First-principles data

Within r²SCAN+rVV10, an antiparallel bilayer of CdI2-type ZnBr2 on GaSe with its upper layer shifted 7/12 of the cell's long diagonal from AbbA AcB stacking (sites lettered from the bottom, anions in capitals, strained to a common lattice, AbbA BaC is at 1/3) (remark: not checked against measurements) is found to have a ΔE_stack w.r.t. AbbA BaC of 7.56 meV per unit cell, a d_int (distance between the layers' facing atomic planes) of 3.366 Å and an electrostatic potential step Δφ across the slab (vacuum above minus below) of 75.8 mV. an AbbA AcB-stacked antiparallel heterobilayer of CdCl₂ on GaSe (bottom-up stacking notation, uppercase anions, strained into a commensurate 1×1 cell) was studied in LDA (remark: not checked against measurements), where its ΔE_stack w.r.t. AbbA BaC equals 48.87 meV per unit cell, its d_int (distance between the layers' facing atomic planes) equals 3.677 Å and its electrostatic potential step Δφ across the slab (vacuum above minus below) equals 10.8 mV. Within rev-vdW-DF2, a bilayer of SnSSe (Se-Sn-S from the bottom) on GaSe midway between AbbA BaC and AbbA CbA stacking (bottom-up stacking notation, uppercase anions, strained into a commensurate 1×1 cell) (remark: not checked against measurements; sensitive to the choice of valence shells) is found to have a ΔE_stack w.r.t. AbbA BaC of 13.78 meV per unit cell and a d_int (distance between the layers' facing atomic planes) of 3.261 Å. a PtSSe-GaS heterobilayer in AbbA CbA stacking with PtSSe uppermost, its Se atoms at the interface, Pt in the middle and S outermost (bottom-up stacking notation, uppercase anions, strained into a commensurate 1×1 cell) was studied in optB86b-vdW (remark: not checked against measurements; sensitive to the choice of valence shells), where its ΔE_stack w.r.t. AbbA BaC equals 0.63 meV per unit cell and its d_int (distance between the layers' facing atomic planes) equals 3.098 Å. Within LDA, a GaSe-supported HfSSe layer (S-Hf-Se bottom to top) in AbbA AcB registry (bottom-up stacking notation, uppercase anions, strained into a commensurate 1×1 cell) (remark: not checked against measurements) is found to have a ΔE_stack w.r.t. AbbA BaC of 45.88 meV per unit cell, a d_int (distance between the layers' facing atomic planes) of 3.577 Å and an electrostatic potential step Δφ across the slab (vacuum above minus below) of -207.4 mV.